First-principles data

ordered AlP0.125As0.625Sb0.25 in Cm, monoclinic, neutral v(Al) defect (site 5 of 8), periodic cell with 32 atoms
functional: PBEsol
computed E_gap (HOMO-LUMO): 0.000 eV

In5AlAs6 in P31m, neutral In vacancy (site 1 of 2), 36-atom cell
functional: BLYP
computed E_gap (HOMO-LUMO): 0.000 eV

Bi2 F12 Mg1 in P-1, triclinic
functional: GW (G₀W₀@r²SCAN)
computed E_gap (HOMO-LUMO): 6.139 eV

ordered Mg0.2Cd0.2Hg0.6Te in Cm, monoclinic, P(Te) defect (next to 3 Cd and 1 Hg), 1/15 substitution
functional: optB88-vdW
computed E_gap (HOMO-LUMO): 0.000 eV

N4 Sc2 Sn1 Zn1 in Pm, monoclinic, neutral v(Sn) defect, periodic cell with 32 atoms
functional: PBE0
computed E_gap (HOMO-LUMO): 1.506 eV
highest spin magnetic moment among all atomic sites: 0.703 Bohr magnetons

antiperovskite Ba3SnO in Pm-3m, P substituting for O, 1 in 8
functional: HSE06
computed E_gap (HOMO-LUMO): 0.000 eV

Bi3 Fe4 La1 O12 in Pm, monoclinic
functional: r²SCAN+rVV10
computed E_gap (HOMO-LUMO): 0.170 eV

Si3CGe2 in C2221, neutral Si vacancy (next to 1 C), 24-atom cell
functional: vdW-DF3-opt2
computed E_gap (HOMO-LUMO): 0.000 eV